Simulation summary

GGA-PBEsol predicts that Fe6ZnSi in P4/mmm has a v_t (polycrystal) of 3.106 km/s and a Debye temperature Θ_D from the average sound velocity of 466.5 K.

GGA-PBEsol predicts that orthorhombic Zr4TeS3 in Pmm2, no. 25 has a v_t (polycrystal) of 3.465 km/s and a Debye temperature Θ_D from the average sound velocity of 431.9 K.

GGA-PBEsol predicts that triclinic Zn3As2O8 in P-1, no. 2 has a v_t (polycrystal) of 2.515 km/s and a Debye temperature Θ_D from the average sound velocity of 364.2 K.

GGA-PBEsol predicts that ScInN2 in Pmma has a v_t (polycrystal) of 3.238 km/s and a Debye temperature Θ_D from the average sound velocity of 449.6 K.

LDA gives tetragonal SrCaMo2O8 in I-4, no. 82 a v_t (polycrystal) of 2.766 km/s and a Debye temperature Θ_D from the average sound velocity of 392.6 K.

HSE gives orthorhombic RhGaS in Pmn21, no. 31 a v_t (polycrystal) of 3.182 km/s and a Debye temperature Θ_D from the average sound velocity of 417.3 K.

PET-MAD-S 1.6 (machine-learned potential) gives tetragonal Mo8Si3Ge in P422, no. 89 a v_t (polycrystal) of 3.640 km/s and a Debye temperature Θ_D from the average sound velocity of 493.7 K.

GGA-PBEsol predicts that MnNi2Zn4 in R-3m has a v_t (polycrystal) of 2.264 km/s and a Debye temperature Θ_D from the average sound velocity of 324.5 K.